Computed values

At the revPBE level, Ti3VSi2Ge2 (Pmmm) (at 8 GPa) shows an electronic density of states near the Fermi level (within about 0.2 eV) of 0.637 states/eV per atom.
At the LDA level, Cd5Sn (R32) (+1% biaxial strain in the (0001) plane) shows an electronic density of states near the Fermi level (within about 0.2 eV) of 0.406 states/eV per atom.